First-principles data

formula & symmetry & case & method & remark & result \\
\hline
diamond-cubic Ge & Fd-3m & interstitial Ru (Ru$_\text{i}$) diffusion, path: the lowest for long-range travel, charge 0 & DFT (r2SCAN) & this method missed its lab check & E$_m$(ΔV/V$_0$ = -1.5%, hydrostatic strain) 0.486 eV; E$_m$(ΔV/V$_0$ = +1.5%, hydrostatic strain) 0.381 eV; activation energy for migration in the most favorable orientation, (001) biaxial strain of -2% 0.470 eV; activation energy for migration in the most favorable orientation, (001) biaxial strain of +2% 0.289 eV; minimum hopping barrier among orientations at ε = -1% under uniaxial stress σ ∥ [110] 0.438 eV; minimum hopping barrier among orientations at ε = +1% under uniaxial stress σ ∥ [110] 0.383 eV \\
Al$_3$Zr & Pm-3m & interstitial Al (Al$_\text{i}$), Al-Al dumbbell on the Al site, approximately along ⟨001⟩ & PBEsol + dilute-defect thermodynamics with r²SCAN vibrations & not checked against measurements & log10 of the equilibrium defect concentration per lattice site at 400 °C in the stoichiometric crystal -24.0; log10 of the equilibrium defect site fraction (per lattice site) at 400 °C, 0.2 at.% Al excess -22.9; log10 of the equilibrium defect site fraction (per lattice site) at 400 °C, 0.2 at.% Zr excess -24.9 \\
Ta at the Σ11 (113)[1-10] symmetric tilt grain boundary in fcc Rh & - & one solute atom per 0.84 nm² & DFT (r2SCAN) & only its sign was checked against measurements & Rice-Wang change in cleavage work per impurity atom (negative when embrittling), impurity at its minimum-energy site on either cleaved surface -0.05 eV; Δ(2γ_int), solute at its most stable site on either fracture surface -0.01 J/m^2 \\
bare (0001)-oriented ruthenium surface & - & F atom (bonded to C, and to Ru of the surface; F-C 1.41 Å, F-surface Ru 2.41 Å) of intact adsorbed hexafluorobutadiene, coverage = 0.99/nm2 & RPBE ΔSCF on r²SCAN+rVV10 geometries & its lab check passed, but had no case like this & F 1s XPS peak position on a Fermi-referenced binding-energy scale calibrated with one measured line 685.71 eV \\
unsupported 4-cation-layer (011) slab cleaved from ferroelectric o-HfO$_2$ (Pca21) & - & 1×2 slab, polar c axis, 1 extra O²⁻ on the as-cut positive face and as many missing from the as-cut negative face per 74 Å² cell & r²SCAN on r²SCAN+rVV10 geometries & not checked against measurements; the film left that phase as it relaxed, and what it became depends on the search & surface excess energy per unit area relative to the parent crystal, averaged over both sides 1.585 J/m^2; relative energy ΔE referenced to monoclinic P21/c bulk 980.1 meV per cation; E(film with charges on its faces) − E(bare film), per charge pair -2.642 eV; vacuum-level shift on going from the negatively to the positively polarised face 0.80 eV \\
removal of one neutral fluorine atom from gaseous PdF$_3$⁻ to leave PdF$_2$⁻ & - & - & ωB97M-V//ωB97X-D3(BJ) & not checked against measurements & ΔE of dissociation at 0 K 3.01 eV \\
gaseous ZrCp2Cl & - & name: chlorobis(cyclopentadienyl)zirconium & PBE0-D3(BJ)//ωB97X-D3(BJ) & not checked against measurements & VIE 6.10 eV; first adiabatic ionization energy 6.09 eV; vertical first electron affinity 0.24 eV \\
Cu$_2$HfIn & Fm-3m & - & hybrid DFT (HSE06) & not checked against measurements & Fermi surface area (both spin channels included) 24.1 Å⁻²; Fermi velocity averaged over the Fermi surface 9.12 ×10⁵ m/s; density of states at the Fermi level 0.262 states/(eV atom) \\
Mo growth on Mo(110) by thermal ALD, half-cycle A: MoOF$_4$, half-cycle B: SiH(CH$_3$)$_3$ & - & doses: 10 Pa for 2 s then 100 Pa for 10 s, with 5 s purges & a mean-field microkinetic model on RPBE//rev-vdW-DF2 (worse than guessing on published processes) & this model missed its lab check; saturation is unsure, as dense layers rebuild the surface; no growth of Mo; that may be false, as this functional puts deposition too far uphill & net growth per cycle of molybdenum at a deposition temperature of 100 °C 0.00 atoms/nm²; net growth per cycle of molybdenum at a deposition temperature of 200 °C 0.00 atoms/nm² \\
TiCl$_4$ on amorphous InGaZnO$_4$ with 6.9 OH/nm² & - & associative (non-dissociative) adsorption at 0.86 nm⁻² & r²SCAN+rVV10 & one small patch, and a learned potential made the glass; the surface is metastable, as it has a lower form; a bond of the surface opens & adsorption-induced deformation energy of the surface 3.82 eV; adsorbate distortion energy 3.07 eV; interaction energy of adsorbate and substrate frozen in their adsorbed geometries -9.24 eV; dispersion component of the adsorption energy from the nonlocal correlation functional -0.50 eV; change in zero-point vibrational energy on adsorption 0.03 eV; maximum harmonic frequency of the adsorbate 904 cm⁻¹ \\
cubic Y2O3 & Ia-3 & F on O's site next to F on O's site, in its lowest form at each charge & DFT (r2SCAN) & the supercell may bias an open shell's anisotropy; not checked against measurements & minimum dE_f/dε over defect orientations for biaxial tensile strain in the (001) plane, q = -1, E$_F$ at the VBM -108 meV/%; max. slope of formation energy vs. (001) biaxial tensile strain across orientational variants of the defect, q = -1, E$_F$ = VBM -70 meV/%; strain derivative of the defect formation energy for uniaxial stress along [110] (tensile strain positive), charge state -1, E$_F$ at the VBM, minimum over defect orientations -49 meV/%; max. dE_f/dε over orientations (uniaxial stress ∥ [110], tensile ε > 0, q = -1, E$_F$ = E$_{VBM}$) -17 meV/% \\
the gas-phase reaction Rh(acac)(chd) → Rh(acac) + chd & - & acac: acetylacetonato, chd: 1,3-cyclohexadiene & a collision-limit estimate on r²SCAN-D4//PBE0-D3(BJ) & not checked against measurements; a ground state's spin is unsure & upper bound on log10(k∞/s⁻¹) at 200 °C -16.6; upper bound on log10(k∞/s⁻¹) at 300 °C -10.1; upper bound on log10(k∞/s⁻¹) at 400 °C -5.6 \\
atomic O adsorbed on GaAs(100)-(2×2), ending in As-S pairs & - & adsorbate loading of 0.78 per nm² & ωB97M-V//r²SCAN+rVV10 & not checked against measurements; a bond of the surface opens & adsorption energy, negative when adsorption is favourable -4.91 eV; adsorption energy relative to ½ O$_2$ -2.24 eV \\
α-Al$_2$O$_3$ & R-3c & Si at the Al position (SiAl), charge -1, atom: Si with 3 O at 1.72 Å, part of the defect & HSE06 ΔSCF on r²SCAN geometries & such values missed their lab check; the frozen core may make Si's shifts 10 to 20% too large & Si 2p XPS chemical shift vs. Si on the Al site (q = +1) -3.39 eV \\
Σ5 (430)/(100)[001] asymmetric tilt grain boundary in CsCl-type NiAl & - & - & DFT (r2SCAN) & not checked against measurements & work of separation, W$_{sep}$ 3.20 J/m^2 \\
TiO$_2$ (amorphous) & - & reaction Ti-O + NH3 → Ti-NH2 + H-O of one molecule with one Ti-O bond, avg. over 3 typical bond sites & r²SCAN+rVV10 & this method missed its lab check on reaction energies; a learned potential made the glass; the search is unsure in glasses with a metal; at some sites the attacked bond doesn't fully break & energy change on reaction, starting from the free gas and the gas-free glass (negative when favoured) 1.30 eV \\
free pair of neutral lanthanum and thallium atoms & - & energetically lowest electronic state obtained & scalar-relativistic r²SCAN & - & highest occupied molecular orbital (HOMO) energy at r = 0.4 Å -5.49 eV; highest occupied molecular orbital (HOMO) energy at r = 0.45 Å -4.43 eV; highest occupied molecular orbital (HOMO) energy at r = 0.5 Å -4.31 eV; highest occupied molecular orbital (HOMO) energy at r = 0.6 Å -5.33 eV; highest occupied molecular orbital (HOMO) energy at r = 0.7 Å -3.24 eV; highest occupied molecular orbital (HOMO) energy at r = 0.8 Å -3.43 eV \\
indium gallium oxide (amorphous, 1 In per 1 Ga) & - & O atom (neighbours In at 2.14 Å (which has 5 O), In at 2.19 Å (6 O), In at 2.23 Å (6 O), In at 2.26 Å (6 O); 2.36 Å from the defect) at an O vacancy (charge +2; the missing O was bonded to 2 In and 1 Ga; nearest metals In at 2.1 Å, Ga at 2.5 Å, In at 2.6 Å, In at 3.2 Å and In at 3.3 Å) & HSE06 on r²SCAN geometries & such values missed their lab check; a learned potential made the glass; includes a lasting rearrangement of the glass & ¹⁷O QCC (C_Q) -2.03 MHz; asymmetry parameter of the nuclear quadrupole interaction 0.13 \\
CaHfO$_3$ with the perovskite structure & - & (111) layer biaxially strained by -2%, P21/c space group & r²SCAN+rVV10 & not checked against measurements & proportion of the valence band edge derived from oxygen states 0.94; proportion of the valence band edge derived from hafnium states 0.05; Hf character of the CBM 0.83; Ca character of the CBM 0.10; O character of the CBM 0.08 \\
unpassivated, adsorbate-free Si(001) surface, 2×1 & - & reaction Si2H6(g) → Si2H5* + H* (dissociative adsorption; Si2H5 goes to the Ge atom and H to the Si atom) at the two atoms of one dimer (bare Si and bare Ge), 2.36 nm² supercell & r²SCAN+rVV10 & not checked against measurements & binding energy before reaction (negative if bound) -0.69 eV; E(product) − E(separated reactants) -2.23 eV \\
otherwise H-covered Si(110) & - & reaction GeH3C4H9(g) → GeH2C4H9* + H* (dissociative adsorption) at two bonded surface atoms (bare Si and bare Si), 1.25 nm² cell & HSE06-D3(BJ)//r²SCAN+rVV10 with a CCSD(T) cluster correction & r2SCAN+rVV10 missed its lab check on barriers; other bonds change too; the product isn't quite the equation's & barrier for the reverse reaction 1.31 eV \\
MeSO3H adsorbed on hydroxylated monoclinic ZrO2(-111), with 4.5 bridging OH per nm² & - & coverage 0.75 per nm², reacted: split into CH3SO3 (on Zr) and H (on O), 1 O-H bond opened & rev-vdW-DF2//r²SCAN+rVV10 & not checked against measurements; other products may be lower & reactive chemisorption energy, gas-phase reference (negative = exothermic) -2.50 eV \\
Σ61 (11 1 0)[001] symmetric tilt grain boundary in bcc W & - & - & DFT (r2SCAN) & not checked against measurements & work of separation, W$_{sep}$ 6.82 J/m^2 \\
CH$_3$CH$_2$CH$_2$* → CH$_3$CHCH$_2$* + H* on the Al-terminated θ-CuAl$_2$(001) surface & - & - & optB88-vdW//rev-vdW-DF2 & the same calculation in rev-vdW-DF2 missed its lab check & energy barrier for the surface reaction from the adsorbed initial state 1.07 eV \\
heavily antimony-doped SiGe (F-43m, 1.5×10²¹ dopant atoms/cm³ on 6.25% of the silicon sites) & - & ordered alloy, periodically repeated neutral dopants, lattice constants fixed at the undoped r2SCAN values, no SOC & DFT (r2SCAN) & not checked against measurements & number of delocalised electrons contributed per dopant 1 \\
Al-doped rutile TiO$_2$ with 2 Al replacing Ti and 1 O vacancy per 16 formula units & - & lowest arrangement found, (001) film clamped to the lattice of RuO2, space group Fmm2 & r²SCAN+rVV10 & not checked against measurements; the rutile cell can't hold a distortion that may lower it & strain energy E$_{strain}$ relative to the zero-stress cell 33.4 meV per formula unit; ½(σ$_{11}$ + σ$_{22}$) in the film plane (positive when tensile) -8.1 GPa; imposed biaxial strain (positive values are tensile) -2.24 % \\
O-vacancy defect near the interface of an amorphous SiO$_2$ film on amorphous InGaZnO$_4$ (model #2) & - & mixed Ga/In coordination (3 Ga, 1 In), 6.6 Å inside a-InGaZnO$_4$ from interface 1 & hybrid DFT (HSE06) & one site in one model; a metastable level; the glass itself may hold the carrier; this method missed its lab check; includes rebonding & ε$_{vert}$(+1→0) − E$_{VBM}$(a-InGaZnO$_4$) 3.01 eV; energy gained by relaxing the defect in charge state 0 from the geometry of charge state +1 1.03 eV; ε$_{vert}$(0→+1) − E$_{VBM}$(a-InGaZnO$_4$) 0.38 eV; energy gained by relaxing the defect in charge state +1 from the geometry of charge state 0 1.60 eV; configuration-coordinate difference ΔQ between the +1 and 0 charge states 11.9 amu^½ Å \\
gaseous Ga(NMe2)3 & - & name: tris(dimethylamido)gallium & B2GP-PLYP-D3(BJ)//ωB97X-D3(BJ) & - & VIE 7.68 eV \\
hexagonal La$_2$O$_3$ & P-3m1 & H interstitial next to a vacancy on the O sublattice (H$_\text{i}$–V$_\text{O}$), charge -2, spin 3/2, on the O site with 4 La at a mean 2.39 Å, about C3v symmetry, nucleus: O with 6 La at 2.68 to 2.83 Å, 6.52 Å from the atom with the most spin, mean of 3 alike & DD-PBE0 on HSE06 geometries & the ground state is unsure & Fermi contact hyperfine coupling a$_{iso}$ of ¹⁷O -2.01 MHz; oxygen-17 anisotropic hyperfine constant b, defined by A∥ = a + 2b -0.32 MHz; ¹⁷O NQCC 0.61 MHz; spin density integrated over the atom's Voronoi cell 0.010 electrons \\
amorphous multicomponent oxide with In, Ga and Zn cations in a mole ratio of 1:2:1 & - & O atom (bonded to 1 In and 2 Ga; to 1 In and 3 Ga without the defect; 3.90 Å from the defect) at an O vacancy (charge +2; the missing O was bonded to 1 In and 2 Ga; nearest metals In at 1.8 Å, Ga at 1.9 Å, Ga at 2.2 Å, Ga at 3.5 Å and Zn at 3.7 Å) & DFT (r2SCAN) & such values missed their lab check; a learned potential made the glass; includes a lasting rearrangement of the glass & ¹⁷O QCC (C_Q) 5.64 MHz; asymmetry parameter of the nuclear quadrupole interaction 0.40 \\
gaseous CuCl(PH3) & - & name: chloro(phosphine)copper & PBE0-D3(BJ)//ωB97X-D3(BJ) & not checked against measurements & VIE 9.21 eV; adiabatic electron affinity (EA_a) 0.25 eV; vertical detachment energy of the anion 0.75 eV \\
gas-phase insertion Si(CH3)3(N(CH3)2) + SiF2 → CH3N(CH3)Si(CH3)2SiF2CH3 & - & - & PBE0-D3(BJ)//ωB97X-D3(BJ) & - & ΔH$_{rxn}$ at 298 K -149.7 kJ mol⁻¹ \\